Computed values

Task: estimate the r²SCAN molecular dynamics result for the recoil ejection of Si from the surface of amorphous SiO2 slab bearing 1.4 free OH groups per square nanometer (1.45 nm² slab at 0 K, Si launched at 23.43 eV along the outward normal from 1.27 Å below the top atom, 4 bonds to substrate O, single run) (remark: a learned potential made the glass).
Answer: kinetic energy of the silicon atom's motion normal to the surface at 43.38 fs into the trajectory 2.79 eV, kinetic energy of the silicon atom's motion normal to the surface at 55.38 fs into the trajectory 1.84 eV, kinetic energy of the silicon atom's motion normal to the surface at 71.88 fs into the trajectory 1.31 eV and kinetic energy of the silicon atom's motion normal to the surface at 88.38 fs into the trajectory 1.10 eV